Computed values

r2SCAN on HSE06 geometries gives an Os dopant on a Mg site (Os_Mg) in rocksalt magnesium oxide (charge +1, spin 1/2, about D4h symmetry, nucleus: Os with 6 O at 2.07 to 2.14 Å, part of the defect and with the most spin) (remark: transition-metal guests' couplings missed their lab check; the orbital term is left out, and may be large; the isotropic part lacks core polarization; in a test radical the isotropic part was over 25% off the all-electron value) a ¹⁸⁹Os hyperfine anisotropy (A∥ − A_iso)/2 of -76.4 MHz.
LDA on r2SCAN+rVV10 geometries gives a free-standing (101) film of 8 cation layers cut from polar orthorhombic (Pca21) Hf0.5Zr0.5O2 (polar axis c, Hf and Zr in alternate planes, at +3% biaxial strain, with 1 × (OH⁻ added on the positive face and H⁺ added on the negative face) per 39 Å² cell) (remark: not checked against measurements; includes the effect of the field from its faces' net charge; the bare film is only metastable) an E(products) − E(reactants) per pair of charges put on the faces when the bare slab takes up H2O of -2.389 eV.